SrHg3(0001) surface [P63/mmc, hexagonal], 7.6-Å-thick slab | DFT (r2SCAN) | surface energy σ: 0.5 J m⁻²